Crystal, Space group, Case, Functional, Remark, Result
L12 NbRu3, Pm-3m, "Sc substituting for Ru, 1 in 24", PBEsol, doubtful, substitution energy E_sub 0.29 eV
Al3As2Sb, "P63mc, no. 186", "(10-10) slab, 10.7-Å-thick slab", PBEsol, -, E_vac − E_VBM 4.79 eV
magnesium tetraboride, "Pnma, no. 62", "Bi-for-Mg substitution (Bi_Mg), 1 in every 8 substituted", HSE06, -, substitution energy E_sub 4.97 eV
Sc2Ir3Ga, "P-3m1, no. 164", "Zn-for-Ga substitution (Zn_Ga), 1 in every 6 substituted", HSE06, -, electronic DOS in a window of about ±0.4 eV centered on the Fermi energy 0.152 states/eV per atom
NbPd5Zn, "P4/mmm, no. 123", "neutral Pd vacancy defect (v_Pd) (11-fold site), simulation box of 28 atoms", r2SCAN, -, mean radial shift ⟨Δr⟩ of the defect's first neighbours (negative if inward) -0.044 Å; greatest distance moved by any host atom 0.139 Å
SrEuAg2Cu2Ge4, "C222, no. 21", -, HSE06, -, net spin moment 0.69 μB per atom
Ti4Rh8NiPd3, I4/mmm, -, BEEF-vdW, doubtful: it includes the strain energy of another functional's geometry, mixing energy relative to TiRh2Ni and TiRh2Pd in the P4/mmm structure 2.547 meV/atom
Ti3Co2Cu, "P-3m1, no. 164", -, r2SCAN, -, lowest optical phonon frequency at Γ (imaginary shown as negative) 95.72 1/cm
GaAl7N8, "Fmm2, no. 42", "neutral N vacancy defect (v_N) (site 2 of 5), relative to the pure elements, supercell of 64 atoms", LDA, doubtful: it includes the strain energy of another functional's geometry, ΔEf 5.18 eV
beta-platinum dioxide, "Pnnm, no. 58", "neutral Pt vacancy defect (v_Pt), simulation box of 24 atoms", PBEsol+SOC, "doubtful: the moment doesn't fit the electron count, so bands are partly filled on this k-mesh", net spin magnetization integrated over the cell 2.413 Bohr magnetons; max. atomic spin moment ms 0.189 Bohr magnetons; largest magnitude of the atomic orbital moment μL 0.049 Bohr magnetons
Zn2GeSiN4, "Pm, no. 6", -, CAM-B3LYP, -, calculated largest spacing between adjacent energy levels near the Fermi level 5.214 eV; calculated energy gap between occupied and unoccupied states 5.214 eV
Ta4W3Ir, "Pmmm, no. 47", "Nb-for-Ta substitution (Nb_Ta) (next to 2 Ir and 6 W), 1 in every 16 substituted", PBEsol, -, electronic DOS in a window of about ±0.4 eV centered on the Fermi energy 0.522 states/eV per atom